the gas-phase reaction Hf(NEt2)(OMe)3 → HfH(OMe)3 + EtN=CHMe
functional: transition-state theory on PBE0-D3(BJ)
remark: not checked against measurements; the saddle lies below the separated products
log10 of the first-order rate coefficient at the high-pressure limit, in s⁻¹, at 200 °C: -5.8
log10 of the first-order rate coefficient at the high-pressure limit, in s⁻¹, at 300 °C: -2.6
log10 of the first-order rate coefficient at the high-pressure limit, in s⁻¹, at 400 °C: -0.2

gas-phase reaction GeH3(OMe) → GeH2 + MeOH
functional: transition-state theory on r2SCAN-D4//PBE0-D3(BJ)
remark: not checked against measurements
log10 of the first-order rate coefficient at the high-pressure limit, in s⁻¹, at 200 °C: -10.4
log10 of the first-order rate coefficient at the high-pressure limit, in s⁻¹, at 300 °C: -6.2
log10 of the first-order rate coefficient at the high-pressure limit, in s⁻¹, at 400 °C: -3.3

gas-phase reaction Si(NMe2)3(NEt2) → Si(NHEt)(NMe2)3 + C2H4
functional: transition-state theory on PBE0-D3(BJ)
remark: not checked against measurements
log10 of the first-order rate coefficient at the high-pressure limit, in s⁻¹, at 200 °C: -18.3
log10 of the first-order rate coefficient at the high-pressure limit, in s⁻¹, at 300 °C: -12.8
log10 of the first-order rate coefficient at the high-pressure limit, in s⁻¹, at 400 °C: -8.9

the gas-phase reaction SiMe3(NMe2) → SiHMe3 + MeN=CH2
functional: transition-state theory on ωB97M(2)//PBE0-D3(BJ)
remark: not checked against measurements
log10 of the first-order rate coefficient at the high-pressure limit, in s⁻¹, at 200 °C: -25.4
log10 of the first-order rate coefficient at the high-pressure limit, in s⁻¹, at 300 °C: -18.7
log10 of the first-order rate coefficient at the high-pressure limit, in s⁻¹, at 400 °C: -13.9

gas-phase reaction ZrCl3(O2CH) → ZrHCl3 + CO2
functional: transition-state theory on PBE0-D3(BJ)
remark: not checked against measurements; the saddle lies below the separated products
log10 of the first-order rate coefficient at the high-pressure limit, in s⁻¹, at 200 °C: -5.7
log10 of the first-order rate coefficient at the high-pressure limit, in s⁻¹, at 300 °C: -2.4
log10 of the first-order rate coefficient at the high-pressure limit, in s⁻¹, at 400 °C: 0.0

gas-phase reaction TiH(OtBu)3 → Ti(OtBu)2 + tBuOH
functional: transition-state theory on ωB97M-V//PBE0-D3(BJ)
remark: not checked against measurements; the saddle lies below the separated products; unsure, as CCSD(T) disagrees; the program warned about an electronic state; the products need a change of spin
log10 of the first-order rate coefficient at the high-pressure limit, in s⁻¹, at 200 °C: -11.5
log10 of the first-order rate coefficient at the high-pressure limit, in s⁻¹, at 300 °C: -7.0
log10 of the first-order rate coefficient at the high-pressure limit, in s⁻¹, at 400 °C: -3.8

gas-phase reaction SeH(OiPr) → Se + iPrOH
functional: transition-state theory on ωB97M(2)//PBE0-D3(BJ)
remark: not checked against measurements; the products need a change of spin
log10 of the first-order rate coefficient at the high-pressure limit, in s⁻¹, at 200 °C: -5.1
log10 of the first-order rate coefficient at the high-pressure limit, in s⁻¹, at 300 °C: -1.9
log10 of the first-order rate coefficient at the high-pressure limit, in s⁻¹, at 400 °C: 0.4

gas-phase reaction SnH3(SMe) → SnH2 + MeSH
functional: transition-state theory on PBE0-D3(BJ)
remark: not checked against measurements
log10 of the first-order rate coefficient at the high-pressure limit, in s⁻¹, at 200 °C: -4.9
log10 of the first-order rate coefficient at the high-pressure limit, in s⁻¹, at 300 °C: -1.7
log10 of the first-order rate coefficient at the high-pressure limit, in s⁻¹, at 400 °C: 0.6